Computed values

With hybrid DFT (HSE06), we obtain for a slab cut parallel to the (100) plane of SrTeO4 (≈8 Å thick, O → S substitution at the outermost O sites) a theoretical band gap of 0.26 eV. Calculations on the (110) facet of HfAuIn intermetallic in I4/mmm (film 4.8 angstroms in thickness) with HSE12 yield a D(E) averaged from about 0.2 eV below to about 0.2 eV above E_F of 0.540 states/eV per atom. Calculations on Zr4CrZn3 intermetallic in P4/mmm with DFT (PBEsol) yield a min. optical phonon freq. at Γ (imag. as negative) of 59.51 cm^-1. Calculations on the point defect Sn_Sb in Bi2Sb2S3 in R-3m (1 out of 8) with r2SCAN+D3(BJ) yield a substitution energy E_sub of 0.60 eV. With DFT (r2SCAN), we obtain for As substituting for S in a sheet of Hf2SSe3 (25% As) a distance between the outermost atomic planes of 3.220 angstrom, a mean dopant–neighbour distance over the 3 closest atoms of 2.639 angstrom and a per-atom area change ΔA/A_0 of -0.432 %. Calculations on a slab cut parallel to the (101) plane of Mg5Y intermetallic (thickness ≈ 13 Å, indexed as {301} in the underlying tetragonal cell) with hybrid DFT (HSE06) yield a theoretical band gap of 0.00 eV. With N12-SX, we obtain for the (11-20) facet of K3Cl2I in P-3m1 (film 9.2 angstroms in thickness) a theoretical band gap of 4.44 eV. With r2SCAN+D3(BJ), we obtain for a 2D form of Ti2STe3 in Pm (1-layer) a cleavage energy E_cl of 0.39 J m⁻². With DFT (r2SCAN), we obtain for the point defect Pb_V (14-fold site) in tantalum niobium vanadium silicide (Ta3NbV6Si6) in Amm2 (Pb doping level: 8.33%) a D(E) averaged from about 0.4 eV below to about 0.4 eV above E_F of 0.663 states/eV per atom. Calculations on Ta substituting for Nb in Nb2In in I4/mmm (1 in 18) with DFT (PBEsol) yield a substitution energy E_sub of 0.14 eV. Calculations on Y2Cu4Al3Ga intermetallic in Amm2 with PET-OMAD-S (machine-learned potential) yield a cell volume per atom of 16.9 A^3/atom. Calculations on the (100) facet of SrPd4In6 intermetallic in I-42m (film 10.5 angstroms in thickness) with DFT (r2SCAN) yield a mean nearest-neighbor separation of 2.732 angstrom, a slab thickness between the outermost nuclei of 9.341 angstrom and a minimum interatomic distance of 2.611 angstrom. With BEEF-vdW, we obtain for In7As3Sb4 in R3m a theoretical occupied-unoccupied gap of 0.000 eV. With DFT (r2SCAN), we obtain for the neutral point defect Cu_Si in LaCu2GeSi in I4mm (25-atom supercell) an avg. 1NN radial relaxation around the defect (+ outward, − inward) of 0.058 angstrom and a maximum atomic displacement in the host lattice of 0.092 angstrom. With B3LYP, we obtain for the point defect Cl_Se (site 1 of 5) in Hf3ZrS3Se5 in P1 (1 out of 10) a theoretical largest gap near E_F of 0.973 eV and a theoretical occupied-unoccupied gap of 0.000 eV. With DFT (LDA), we obtain for a 2D form of ScSiTe3 in P-31m (2 monolayers) an ionization potential of 5.54 eV.